Ti2ZrHfSe8 (Pm), V_Se^{0} center (site 4 of 8), 24-site supercell; DFT-PBE (remark: doubtful); net spin moment of the cell: 1.923 μB; largest spin moment on one atom: 0.451 μB
Mg2PBr (P-6m2); DFT-PBEsol; lattice constant a: 4.584 Å; lattice constant c: 5.329 Å; density: 2.731 g/cm³; mean distance to the nearest neighbour: 2.647 Å; mean distance from P to its 5 nearest neighbours: 2.654 Å
BiSbSe2Te (R3m), 2D form, number of layers: 1; PBE+D3(BJ); electron affinity: 4.67 eV
Ti3PtSi4 (Pm); DFT-PBEsol; formation energy: -0.66 eV per atom
In3Al2As4Sb (Cm), (010) surface, 4.3 Å film; DFT-PBEsol; surface energy: 0.51 J/m²
diamond (carbon), (111) surface plane, 8.2-Å-thick slab passivated with hydrogen; PW91; surface energy relative to the bulk and H2 molecules: -1.033 J/m²
GaBP2 (R3m), Sn_Ga center, 1 out of 7; r2SCAN+D3(BJ); calculated widest gap near the Fermi level: 0.535 eV; calculated gap between filled and empty levels: 0.000 eV
ZnCuO2 (P-4m2), Al_Zn center, 1 out of 8; DFT-PBE; substitution energy: -4.33 eV
AlGaSr (P-6m2), (11-20) surface plane, 8.7 Å thick layer; DFT-PBEsol; density of states within about 0.2 eV of the Fermi level: 0.759 states/eV per atom
monoclinic dicopper tin trisulfide, (010) surface plane, 17.4 Å thick layer; DFT-PBE (remark: doubtful: the gap is so narrow that the bands may be crossed or inverted); calculated band gap: 0.02 eV
Sn2Pb3S5 (C2/m); DFT-PBE; calculated gap between filled and empty levels: 0.071 eV
GeSi2N4 (P21/m), (010) surface plane, 7.4 Å thick layer; DFT-r2SCAN (remark: doubtful: it includes the strain energy of another functional's geometry); surface energy: 2.72 J/m²